{"formula": "K2 Se2 Te1", "sg": "Cmc2_1, No. 36", "xc": "r²SCAN+rVV10", "formation energy from the elements [eV/atom]": -0.98}
{"formula": "Na2PbPuS4", "sg": "P2/m", "xc": "DFT-r2SCAN", "magnetic moment per atom [μB/atom]": 0.00}
{"formula": "La2 Pd1 Rh1", "sg": "Amm2, No. 38", "xc": "DFT-r2SCAN", "plasma energy ħω_p [eV]": 4.41, "Fermi-surface rms average of vF [×10⁵ m/s]": 5.66, "resistivity–mean free path product (ρλ) [×10⁻¹⁶ Ω m²]": 14.7, "ωp,min [eV]": 3.96, "Drude plasma energy (maximum over directions) [eV]": 4.78, "ρλ product along the best axis [×10⁻¹⁶ Ω m²]": 12.7}
{"formula": "Cr4 F11 O1", "sg": "P-1, No. 2", "xc": "r²SCAN+U", "effective mass of electrons (3° from the normal to the a–c plane) [m₀]": 13, "electron effective mass along a direction 2° from [100] [m₀]": 23}
{"formula": "Ir4 La3 Zn7", "sg": "C2/m, No. 12", "xc": "DFT-r2SCAN", "L*": 80, "CIELAB a* (+ red, − green)": 0.00, "CIELAB b*": 2, "C* value in CIELAB color space": 2}
{"formula": "YRhPdSi2", "sg": "I-4m2", "xc": "DFT-r2SCAN", "bulk elastic modulus [GPa]": 151}
{"formula": "MgPt6Al8", "sg": "R-3", "xc": "DFT-r2SCAN", "plasma energy ħω_p [eV]": 4.99, "Fermi-surface rms average of vF [×10⁵ m/s]": 8.45, "resistivity–mean free path product (ρλ) [×10⁻¹⁶ Ω m²]": 18.1, "ωp,min [eV]": 4.33, "Drude plasma energy (maximum over directions) [eV]": 5.29, "ρλ product along the best axis [×10⁻¹⁶ Ω m²]": 16.5}
{"formula": "C27H18Br2", "sg": "C2", "xc": "r²SCAN+rVV10", "B/G ratio": 2.58, "longitudinal sound velocity vL [km/s]": 3.05, "shear sound velocity [km/s]": 1.54, "mean sound velocity vm [km/s]": 1.73, "Debye temperature TD [K]": 229, "κL,min [W/(m·K)]": 0.68}
{"formula": "As2 Fe1 O7 Rb1", "sg": "P-1, No. 2", "xc": "r²SCAN+U", "formation energy from the elements [eV/atom]": -1.68}
{"formula": "Eu4CmS5", "sg": "I4/mmm", "xc": "DFT-r2SCAN", "volume per atom [Å³ per atom]": 24.6}
{"formula": "Cu6 Hf1 Si2", "sg": "P4/mmm, No. 123", "xc": "DFT-r2SCAN", "remark": "metallic, and in good metals electrons carry most of the heat", "B/G ratio": 2.79, "longitudinal sound velocity vL [km/s]": 5.18, "shear sound velocity [km/s]": 2.55, "mean sound velocity vm [km/s]": 2.87, "Debye temperature TD [K]": 364, "κL,min [W/(m·K)]": 1.0}
{"formula": "As2 O6 Tl3 Y1", "sg": "P-3m1, No. 164", "xc": "DFT-HSE06", "computed energy gap [eV]": 3.52}
{"formula": "Sc4IrCu2Ga", "sg": "R-3m", "xc": "DFT-r2SCAN", "density of states at the Fermi level with spin-orbit coupling [per eV per atom]": 0.52}
{"formula": "SrRhIrSi2", "sg": "I-4m2", "xc": "DFT-r2SCAN", "interband ε2 averaged over 800–2500 nm": 20}
{"formula": "GdMg", "sg": "P4/mmm", "xc": "DFT-r2SCAN", "maximum spin moment within an atomic sphere [Bohr magnetons]": 7.53}
{"formula": "C10H10Cl2CoN2O2", "sg": "C2/c", "xc": "r²SCAN+rVV10", "volume per atom [Å³ per atom]": 10.8}
{"formula": "Sc1 Te1 Y2", "sg": "Amm2, No. 38", "xc": "r²SCAN+rVV10", "L*": 77, "CIELAB a* (+ red, − green)": -3, "CIELAB b*": 15, "C* value in CIELAB color space": 15}
{"formula": "Ag2 Sb1 Te5", "sg": "P-1, No. 2", "xc": "r²SCAN+rVV10", "electron occupation of the 4d subshell per silver atom": 9.9, "Ag 4d-band center vs. EF (occupied states) [eV]": -4.47, "electron occupation of the 5s subshell per antimony atom": 1.8, "Sb 5s-band center vs. EF (occupied states) [eV]": -9.32, "electron occupation of the 5p subshell per antimony atom": 3.0, "Sb 5p-band center vs. EF (occupied states) [eV]": -3.80}
{"formula": "Ge3 Rh4 Sb1", "sg": "Pm, No. 6", "xc": "DFT-r2SCAN", "average atomic basin volume of rhodium from Bader analysis [Å3]": 16.9, "average atomic basin volume of germanium from Bader analysis [Å3]": 14.3, "average atomic basin volume of antimony from Bader analysis [Å3]": 17.9}
{"formula": "Ba5 P6 Sn2", "sg": "Pbam, No. 55", "xc": "DFT-r2SCAN", "r2SCAN-calculated gap in the absence of spin-orbit effects [eV]": 0.46}
{"formula": "Ca1 Ge1 Ni1 Si1", "sg": "Cmcm, No. 63", "xc": "DFT-r2SCAN", "average atomic basin volume of calcium from Bader analysis [Å3]": 13.0, "average atomic basin volume of nickel from Bader analysis [Å3]": 15.8, "average atomic basin volume of germanium from Bader analysis [Å3]": 24.5, "average atomic basin volume of silicon from Bader analysis [Å3]": 15.7}
{"formula": "CeRhAsN", "sg": "P4/nmm", "xc": "DFT-r2SCAN", "density of electronic states at εF [per eV per atom]": 0.62}
{"formula": "Ag1 Ba1 Br1 Te1", "sg": "P4/nmm, No. 129", "xc": "r²SCAN+rVV10 shifted to the HSE06 gap", "computed absorption edge offset above Eg [eV]": 1.02, "photon energy hν at the 10 per micron onset of direct absorption [eV]": 3.04, "direct optical absorption coefficient α at λ = 589 nm [per μm]": 0.15, "theoretical maximum power conversion efficiency of a 0.5 μm thick solar cell from direct absorption [%]": 7.9}
{"formula": "Al2 As1 Sb1", "sg": "I-42d, No. 122", "xc": "r²SCAN+rVV10", "effective mass of conduction electrons within the a–b plane [m₀]": 0.34, "electron effective mass along c [m₀]": 0.40}